Computed values

## Ti4Te5 (space group P1)
r²SCAN+rVV10 results
formation energy per atom: -0.73 eV atom⁻¹

## NbWCo2 (space group P2_1/m)
r2SCAN results
formation energy per atom: 0.04 eV atom⁻¹

## SnSbTe (space group P-3m1)
r²SCAN+rVV10 results
formation energy per atom: -0.18 eV atom⁻¹

## MgMnTa2Se6 (space group P3)
r²SCAN+rVV10 results
formation energy per atom: -0.99 eV atom⁻¹

## Cu2IrO5 (space group P2_1/c)
r2SCAN results
formation energy per atom: -0.72 eV atom⁻¹

## TiTeF8 (space group Pca21)
r²SCAN+rVV10 results
formation energy per atom: -2.96 eV atom⁻¹

## Mn3PtS6 (space group C2/m)
r2SCAN results
formation energy per atom: -0.74 eV atom⁻¹

## PdSi3 (space group Cmce)
r2SCAN results
formation energy per atom: 0.06 eV atom⁻¹

## YAl3N4 (space group Cm)
r2SCAN results
formation energy per atom: -1.44 eV atom⁻¹

## Ba2ThGeO6 (space group P6_3/mmc)
r2SCAN results
formation energy per atom: -3.01 eV atom⁻¹

## Ga2TiO2 (space group P-1)
r2SCAN results
formation energy per atom: -1.93 eV atom⁻¹

## BaYCuO3 (space group P2_1/c)
r2SCAN results
formation energy per atom: -2.64 eV atom⁻¹

## In2Ge2Te5 (space group Pm)
r²SCAN+rVV10 results
formation energy per atom: -0.18 eV atom⁻¹

## R-phase bismuth ferrite
HSE06 results
formation energy per atom: -1.42 eV atom⁻¹

## LaAg (space group Cmcm)
r2SCAN results
formation energy per atom: -0.26 eV atom⁻¹

## CuZr2MoN4 (space group P2_1/m)
r2SCAN results
formation energy per atom: -1.09 eV atom⁻¹

## titanyl nitrate (space group I-4)
r²SCAN+rVV10 results
formation energy per atom: -1.14 eV atom⁻¹

## CdTeO2F2 (space group Cmcm)
r2SCAN results
formation energy per atom: -1.72 eV atom⁻¹

## CoSiTe4 (space group P21)
r²SCAN+rVV10 results
formation energy per atom: -0.09 eV atom⁻¹

## NiGe4 (space group P-1)
r2SCAN results
formation energy per atom: -0.05 eV atom⁻¹

## Cr2VO5 (space group P2/c)
r²SCAN+U results
formation energy per atom: -2.39 eV atom⁻¹

## Li3MnAl2NbO7 (space group Pca21)
r²SCAN+U results
formation energy per atom: -2.74 eV atom⁻¹

## ScFe3Al2 (space group C2/m)
r2SCAN results
formation energy per atom: -0.12 eV atom⁻¹

## Mn4IrAl (space group Amm2)
r2SCAN results
formation energy per atom: -0.35 eV atom⁻¹

## Y2PtP2S (space group P1)
r²SCAN+rVV10 results
formation energy per atom: -1.63 eV atom⁻¹

## Al2MoSe4 (space group P1)
r²SCAN+rVV10 results
formation energy per atom: -0.82 eV atom⁻¹

## Gd2Ni2O5 (space group Pbam)
r²SCAN+U results
formation energy per atom: -2.54 eV atom⁻¹

## Cu3VS3 (space group P1)
r²SCAN+rVV10 results
formation energy per atom: -0.53 eV atom⁻¹

## Cu2ZnMn(AsO4)2 (space group Pmma)
r²SCAN+U results
formation energy per atom: -1.41 eV atom⁻¹

## Cs2(O3)2(O2)Cl2 (space group Cmmm)
r2SCAN results
formation energy per atom: -0.43 eV atom⁻¹
expt.: CsClO4 (Pnma): formation enthalpy = -443.1 kJ/mol (298 K)

## tellurium (space group Pm-3m)
r²SCAN+rVV10 results
formation energy per atom: 0.06 eV atom⁻¹
expt.: Te (amorphous): formation enthalpy = 2.7 kcal/mol (298 K, amorphous precipitate)

## CoRh3O6 (space group I4_1/amd)
r²SCAN+U results
formation energy per atom: -1.04 eV atom⁻¹